{"compound": "the gas-phase protolysis BCl(NH2)2 + NH3 → B(NH2)3 + HCl", "method": "CCSD(T)//ωB97X-D3(BJ)", "remark": "the same calculation in ωB97M-V missed its lab check on activation energies", "enthalpy of the singlet transition state relative to the separated reactants at 298 K [kJ mol⁻¹]": 46.7}
{"compound": "amorphous indium gallium zinc oxide with an atomic ratio of In:Ga:Zn = 1:3:2", "system": "H atom (neighbours Ga at 1.57 Å (which has 3 O), Zn at 2.08 Å (4 O); nearest O at 2.53 and 2.82 Å) at an O vacancy holding one H (charge +1; as H on metal; the missing O was bonded to 2 Ga and 1 Zn; nearest metals Ga at 1.8 Å, Zn at 2.0 Å, Ga at 2.8 Å, Zn at 3.3 Å and Ga at 3.5 Å)", "method": "LAK on r²SCAN geometries", "remark": "such values missed their lab check, which had only other elements; a learned potential made the glass; includes a lasting rearrangement of the glass", "quadrupolar coupling C_Q(²H) [MHz]": 0.083, "η (EFG)": 0.14}
{"compound": "monoclinic HfO2", "space_group": "P21/c", "system": "C on O's site next to a vacancy of O, on the O site with 3 Hf neighbours at a mean 2.08 Å and the O site with 3 Hf neighbours at a mean 2.08 Å, net spin 1 μB at charge +3 and 0 μB at charge +2, in a metastable form at charge +2", "method": "HISS", "remark": "it has rearranged away from the named sites; one charge is never the lowest (negative U); such values missed their lab check", "vertical luminescence energy for conduction-band electron capture, initial defect charge +3 [eV]": 1.86, "vertical absorption energy for exciting an electron from the defect at charge +2 to the conduction band [eV]": 4.37}
{"compound": "(100) surface of TiN, initially bare, with 11.2 oxygen atoms added per square nanometer", "system": "recoil ejection of Ti from the surface, outward normal kick of 23.52 eV, Ti site with 1 Ti-N and 4 Ti-O bonds to the surface, 0.42 Å down from the uppermost atom, 0.71 nm² surface cell at 0 K, one trajectory", "method": "r²SCAN molecular dynamics", "potential energy gained by the system at time 5.61 fs [eV]": 1.65, "potential energy gained by the system at time 11.52 fs [eV]": 4.09, "potential energy gained by the system at time 16.82 fs [eV]": 6.65, "potential energy gained by the system at time 24.06 fs [eV]": 10.57, "potential energy gained by the system at time 32.76 fs [eV]": 13.20, "potential energy gained by the system at time 41.44 fs [eV]": 13.65}
{"compound": "anatase TiO2 with 1 Lu for Ti and 1 F for O in 16 formula units", "system": "lowest arrangement found, stress-free, space group Pm, the ideal anatase cell's axes a ≤ b", "method": "PBEsol", "remark": "not checked against measurements; functionals disagree on whether it's polar; the cell is polar, so this may be a frozen ferroelectric's response; includes local shifts around the defects", "polarization estimated from nominal ionic charges [μC cm⁻²]": 1.9}
{"compound": "cubic yttrium sesquioxide", "space_group": "#206", "system": "Ca–Hf complex (Ca_Y–Hf_Y), ground-state configuration in each charge state", "method": "HSE06", "remark": "not checked against measurements", "trap level Et − Ev (+/0) [eV]": 0.40, "linear pressure coefficient of ε(+1/0) − E_VBM [meV/GPa]": -8, "pressure derivative of the (+1/0) level depth below the conduction-band minimum [meV/GPa]": 37}
{"compound": "cassiterite (tin(IV) oxide)", "system": "Fe in an interstitial position, charge state +3, 5 unpaired electrons", "method": "r²SCAN + T-matrix", "remark": "not checked against measurements; the defect's scattering is probably a little low; a charged defect's resonance can depend on the cell's size; leaves out scattering by the defect's spin or reorientation", "lowest phonon resonance frequency (sharp or broad resonance) in the scattering phase shifts [THz]": 1.8}
{"compound": "BCl₃ adsorbed at the bare (100) facet of ZrN", "system": "molecularly adsorbed at 0.73 per nm²", "method": "r²SCAN+rVV10", "remark": "this method missed its lab check", "energy of adsorption, negative when adsorption is favorable [eV]": -3.08}
{"compound": "anatase titanium(IV) oxide", "space_group": "#141", "system": "substitutional Al on the Ti site, spin-polarized, total moment 2 μB at charge state +1 and 1 μB at charge state 0", "method": "DD-r²SCAN + one-dimensional multiphonon theory with HSE06 coupling", "remark": "the same atoms are lower as another defect; the host also self-traps holes; from an extrapolated curve; such values missed their lab check badly, and real capture can be far faster", "direct multiphonon hole capture cross-section at 300 K, charge state 0 [cm²]": 1.2e-14}
{"compound": "transition state of the gas-phase ligand exchange Pt(CH3)2(cod) + BCl3 → Pt(CH3)(cod)Cl + BCl2CH3", "system": "singlet path; cod: 1,5-cyclooctadiene", "method": "ωB97X-D3(BJ)", "d(B–C) of the forming bond [Å]": 1.62, "Mayer bond order of the forming B-C bond": 1.03}
{"compound": "amorphous indium gallium zinc oxide with an atomic ratio of In:Ga:Zn = 1:2:1", "system": "Zn atom (neighbours O at 1.92, 1.93 and 1.95 Å; H at 1.71 Å; nearest metal Ga at 3.12 Å; 1.71 Å from the defect) at an O vacancy holding one H (charge +1; as H on metal; the missing O was bonded to 2 In, 1 Ga and 1 Zn; nearest metals Zn at 2.0 Å, In at 2.2 Å, In at 2.3 Å, Ga at 2.5 Å and In at 3.3 Å)", "method": "r²SCAN ΔSCF", "remark": "not checked against measurements; a learned potential made the glass; without the cell's charged background, about 0.2 eV higher per unit of positive charge", "ΔEB(Zn 2p) with respect to the pristine-film Zn average [eV]": 0.10}
{"compound": "amorphous indium gallium zinc oxide with an atomic ratio of In:Ga:Zn = 5:1:3", "system": "O atom (bonded to 2 In and 2 Zn; 2.97 Å from the defect) at an O vacancy (charge +2; the missing O was bonded to 1 In, 1 Ga and 1 Zn; nearest metals Ga at 1.8 Å, Zn at 2.1 Å, In at 2.4 Å, Zn at 3.3 Å and In at 3.4 Å)", "method": "r²SCAN", "remark": "such values missed their lab check; a learned potential made the glass", "¹⁷O quadrupole coupling C_Q (eQV_zz/h) [MHz]": 3.71, "η (EFG)": 0.73}